Computed values

Ti4Se3Te5 [Cm] / PET-OMAD-S (machine-learned potential) (remark: doubtful: it includes the strain energy of another functional's geometry) / E_f: -0.75 eV per atom